the third transition state in the aqueous cleavage of the Nb-O bond of NbO(OH)2-ONbO(OH)2 (a cluster model of Nb2O5) by HF2⁻ (3 further explicit waters, etchant at 1 mol/L, a path on which the metal first binds the new group; at this point: H transfer) was studied in ωB97M-V/SMD//B3LYP-D4, where its Nb-O Wiberg bond order (bond to the leaving group) equals 0.64, its intrinsic atomic orbital charge on the central Nb equals 1.88 e and its intrinsic atomic orbital charge on the leaving O equals -0.86 e.

the second intermediate in Nb–O bond cleavage of NbO(OH)2-ONbO(OH)2 (Nb2O5 cluster model) by H3PO4 in water (3 further explicit waters, etchant at 1 mol/L, a path on which the metal first binds the new group; at this point: with the bond whole and a new group other than water on the metal) was studied in ωB97M-V/SMD//B3LYP-D4, where its Nb-O Wiberg bond order (bond to the leaving group) equals 0.73, its intrinsic atomic orbital charge on the central Nb equals 1.81 e and its intrinsic atomic orbital charge on the leaving O equals -0.78 e.